DFT results

- Hf4SeS3Te4 (space group P3m1): r²SCAN+rVV10 DOS within ~0.4 eV of EF 0.161 states/eV per atom
- NbMoN2 (space group P-6m2), neutral Mo-on-Nb antisite, 36 atoms/cell: DFT-PBEsol average outward relaxation of the first-neighbor shell around the defect -0.023 Å, displacement d_max of the most displaced host atom 0.025 Å
- titanium orthosilicate(010) surface (space group Cmmm), 12.6 Å thin film: rigid-ion Morse (force field) surface energy γ 1.69 J/m2
- NbMoSe4 (space group P-6m2): r²SCAN+D3(BJ) length of lattice vector a 3.380 Å, unit cell dimension c 12.90 Å
- SrFCl(11-20) surface (space group P6_3/mmc), 8.2 Å thin film: DFT-PBEsol electron affinity 1.48 eV
- SrIn2As2 (space group P63/mmc), P substituting for As, 1 in 12: DFT-r2SCAN calculated energy gap between occupied and unoccupied states 0.087 eV
- Si3C2Ge(100) surface (space group I-4m2), 6.6 Å thin film: PBE+D3(BJ) workfunction 4.59 eV
- NbWS3Te (space group P3m1), As substituting for S (site 2 of 3), 1 in 12: DFT-PBE (remark: doubtful) DOS within ~0.4 eV of EF 0.497 states/eV per atom
- MoSTe (space group Cm): rVV10 length of lattice vector a 13.94 Å, unit-cell parameter b 3.406 Å, unit cell dimension c 10.13 Å
- MgCd2HgSe4 (space group Pmm2): PBEsol+D3(BJ) (remark: doubtful: it includes the strain energy of another functional's geometry) formation energy -0.54 eV atom⁻¹
- CuPt-ordered InGaSb2(11-20) surface (space group R3m), 6.8 Å thin film: PBE+D3 (remark: doubtful: it includes the strain energy of another functional's geometry) surface energy γ 0.54 J/m2
- elemental ruthenium, (111)-oriented slab, thickness ≈ 13 Å, Pd substituted for the outermost Ru: DFT-PBEsol workfunction 5.03 eV
- trigonal tellurium(0001) surface, 11.9 Å thin film: MS2 IP 5.45 eV [expt.: Te (P3121): ionisation energy 4.9 eV (photoemission threshold)]
- rocksalt lithium chloride(110) surface (space group Fm-3m), 12.6 Å thin film: DFT (LDA) electron affinity 1.75 eV
- 2H-gallium monophosphide(11-20) surface, 5.8 Å thin film: PBE+D3 IP 5.67 eV [expt.: GaP (F-43m): ionisation energy 5.86 eV]
- face-centered cubic metallic silver: DFT-PBE length of lattice vector a 4.148 Å, D_calc 10.04 g/cc, average nearest-neighbour interatomic distance 2.933 Å, mean interatomic distance between silver and its 12 nearest neighbouring atoms 2.933 Å [expt.: a = 4.09 Å (fcc), density 10.49 g/cm³ (cubic)]